{"formula": "(101) face of alpha-cristobalite SiO₂ carrying 4.9 hydroxyls per square nanometre as single silanols", "case": "adsorbed product of the step O-H* + RuCp2 → O-Ru(C5H5)* + CpH, θ = 0.61 nm⁻²", "xc": "r2SCAN on r2SCAN+rVV10 geometries", "remark": "the product may have lower forms", "shift of the vacuum level by the adsorbate (relative to the adsorbate-free surface) [eV]": -0.42}